crystal  space group  case  theory  remark  result
ordered AgInTe1.5Se0.5  #5  mobile holes (h⁺)  r2SCAN with spin–orbit coupling  The undoped crystal's own electrons and holes change the coefficient by 10 μV/K or more up to 10¹⁸ per cm³ at 600 K and up to 10¹⁹ at 900 K, and the second set's often at heavier doping and lower temperature too. Those values, of which some even have their sign reversed, hang on the gap, and on giving electrons and holes the same relaxation time. r2SCAN usually makes a gap too narrow. HSE06 gives these bands a gap of 0.79 eV  Seebeck coefficient at 300 K (doping 1e+18 per cm³) 419 μV/K; Seebeck coefficient at 300 K (doping 1e+19 per cm³) 241 μV/K; Seebeck coefficient at 300 K (doping 1e+20 per cm³) 111 μV/K; Seebeck coefficient at 300 K (doping 1e+21 per cm³) 36 μV/K
chopinite Mg3P2O8  #14  free carriers (electrons)  HSE06 with spin–orbit coupling  -  Seebeck coefficient at 300 K (doping 1e+18 per cm³) -395 μV/K; Seebeck coefficient at 300 K (doping 1e+19 per cm³) -205 μV/K; Seebeck coefficient at 300 K (doping 1e+20 per cm³) -64 μV/K
skutterudite IrP3  -  mobile holes (h⁺)  HSE06 with spin–orbit coupling  -  Seebeck coefficient at 300 K (doping 1e+18 per cm³) 266 μV/K; Seebeck coefficient at 300 K (doping 1e+19 per cm³) 102 μV/K; Seebeck coefficient at 300 K (doping 1e+20 per cm³) 27 μV/K
La2SrS2F4  #139  mobile holes (h⁺)  HSE06 with spin–orbit coupling  -  Seebeck coefficient at 300 K (doping 1e+18 per cm³) 519 μV/K; Seebeck coefficient at 300 K (doping 1e+19 per cm³) 322 μV/K; Seebeck coefficient at 300 K (doping 1e+20 per cm³) 148 μV/K; Seebeck coefficient at 300 K (doping 1e+21 per cm³) 30 μV/K
orthorhombic TiCaO3  -  mobile holes (h⁺)  HSE06 with spin–orbit coupling  -  Seebeck coefficient at 300 K (doping 1e+18 per cm³) 696 μV/K; Seebeck coefficient at 300 K (doping 1e+19 per cm³) 500 μV/K; Seebeck coefficient at 300 K (doping 1e+20 per cm³) 320 μV/K; Seebeck coefficient at 300 K (doping 1e+21 per cm³) 183 μV/K
In2Se3  Imm2  holes  HSE06 with spin–orbit coupling  -  Seebeck coefficient at 300 K (doping 1e+18 per cm³) 575 μV/K; Seebeck coefficient at 300 K (doping 1e+19 per cm³) 376 μV/K; Seebeck coefficient at 300 K (doping 1e+20 per cm³) 181 μV/K; Seebeck coefficient at 300 K (doping 1e+21 per cm³) 35 μV/K
Ti7Ca2O16  #148  free carriers (electrons)  r2SCAN with spin–orbit coupling  The electrons are so heavy that they may hop rather than move in bands, which the calculation assumes  Seebeck coefficient at 300 K (doping 1e+18 per cm³) -806 μV/K; Seebeck coefficient at 300 K (doping 1e+19 per cm³) -607 μV/K; Seebeck coefficient at 300 K (doping 1e+20 per cm³) -409 μV/K; Seebeck coefficient at 300 K (doping 1e+21 per cm³) -214 μV/K
In2Mg3Se6  #146  free carriers (electrons)  r2SCAN with spin–orbit coupling  -  Seebeck coefficient at 300 K (doping 1e+18 per cm³) -293 μV/K; Seebeck coefficient at 300 K (doping 1e+19 per cm³) -121 μV/K; Seebeck coefficient at 300 K (doping 1e+20 per cm³) -33 μV/K